crystal, space group, method, result
Zr6Ge2Si, P-62m, r²SCAN, plasma frequency 2.71 eV; rms Fermi velocity 3.61 ×10⁵ m/s; resistivity times mean free path 25.2 ×10⁻¹⁶ Ω m²; lowest plasma frequency 1.72 eV; highest plasma frequency 4.01 eV; resistivity times mean free path along best axis 11.4 ×10⁻¹⁶ Ω m²
Rb3Na2LiI6, C2/m, r²SCAN+rVV10, volume 38.9 Å³ per atom